DFT results

Q: What does r²SCAN+rVV10 give for monoclinic NpScCl₆ (C2/m, #12)?
A: The theoretical minimum vertical gap between the valence and conduction bands is 1.59 eV and the theoretical band-gap energy (incl. SOC) is 1.26 eV.

Task: estimate the r2SCAN result for orthorhombic PaCdLiS₄ (Imma, #74).
Answer: hole effective mass along [100] 0.71 m_e, effective mass of holes in the c direction 2.4 m_e and hole effective mass along [010] 4.0 m_e

Q: What does r²SCAN+rVV10 give for BaPdThTe3 (Cmcm)?
A: The magnitude of the Th quadrupole coupling constant is 633 MHz and the max. NQR freq. (Th) is 168 MHz.

Q: What does r2SCAN give for monoclinic RuNbTi₄ (C2/m, #12)?
A: The Ti 3d PDOS per atom integrated over occupied states is 2.9, the Ti 3d-band center vs. EF (occupied states) is -1.49 eV, the Nb 4d PDOS per atom integrated over occupied states is 4.5, the Nb 4d-band center vs. EF (occupied states) is -1.80 eV, the Ru 4d PDOS per atom integrated over occupied states is 7.4 and the Ru 4d-band center vs. EF (occupied states) is -2.85 eV.

Task: estimate the r2SCAN result for tetragonal PbPd₂Tb₂ (P4/mbm, #127).
Answer: ΔHf -0.92 eV atom⁻¹

Q: What does r2SCAN give for hexagonal Al₆ScY₂ (P6/mmm, #191)?
A: The R(450 nm) is 53 %, the R(550 nm) is 49 %, the R(633 nm) is 52 % and the R(650 nm) is 53 %.

Q: What does r2SCAN give for orthorhombic Rh₇La₂P₄ (Pmn2₁, #31)?
A: The La 5d PDOS per atom integrated over occupied states is 2.2, the La 5d-band center vs. EF (occupied states) is -3.05 eV, the La 4f PDOS per atom integrated over occupied states is 0.2, the La 4f-band center vs. EF (occupied states) is -2.09 eV, the Rh 4d PDOS per atom integrated over occupied states is 8.3 and the Rh 4d-band center vs. EF (occupied states) is -2.89 eV.

Task: estimate the r²SCAN+rVV10 result for the Mössbauer signal from 119Sn nuclei in cubic SnCs₂Br₆.
Answer: Sn isomer shift δ (vs. CaSnO₃ or SnO₂) 1.03 mm/s and ΔEQ(Sn) 0.00 mm/s

Task: estimate the r2SCAN result for orthorhombic SnZnAgZr (Pmmm, #47).
Answer: theoretical band-gap energy (incl. SOC) 0.00 eV

Task: estimate the r2SCAN result for Y2MnSi2 (C2/m).
Answer: Vzz at the Mn nucleus -1.86 ×10²¹ V/m², manganese electric field gradient (EFG) asymmetry parameter 0.80, magnitude of the Mn quadrupole coupling constant 14.9 MHz and max. NQR freq. (Mn) 4.06 MHz

Task: estimate the r2SCAN result for CaSc2Cu4Si4 (Immm).
Answer: average imaginary part of the interband relative permittivity (800–2500 nm) 17

Q: What does r2SCAN give for SrNi4Sb2 (R-3m)?
A: The R(450 nm) is 39 %, the R(550 nm) is 45 %, the R(633 nm) is 53 % and the R(650 nm) is 54 %.

Q: What does r²SCAN+rVV10 give for monoclinic C₈H₁₂N₂O₂ (P2₁/c, #14)?
A: The hydrostatic pressure coefficient of the energy gap is -44.9 meV/GPa, the theoretical slope of Eg versus the natural logarithm of volume is 0.60 eV, the theoretical dE_g^dir/d ln V is 0.48 eV and the inverse volume compressibility is 13.4 GPa.

Q: What does HSE06 give for monoclinic C₂₀H₈Br₂O₂ (P2₁/c, #14)?
A: The theoretical band-gap energy is 1.83 eV.

Task: estimate the r²SCAN+SOC result for orthorhombic VRhNiS₄ (Imma, #74).
Answer: orbital moment μL of Ni for spins parallel to the a axis 0.058 μB, orbital moment μL of V for spins parallel to the a axis -0.030 μB, mL(Ni) with spins along the c direction 0.073 μB and mL(V) with spins along the c direction -0.020 μB

Task: estimate the r2SCAN result for rhombohedral HoOF.
Answer: Ho 5d PDOS per atom integrated over occupied states 1.1, band center ε_5d − E_VBM of occupied Ho states -2.58 eV, O 2p PDOS per atom integrated over occupied states 4.9, band center ε_2p − E_VBM of occupied O states -1.18 eV, F 2p PDOS per atom integrated over occupied states 5.6 and band center ε_2p − E_VBM of occupied F states -4.01 eV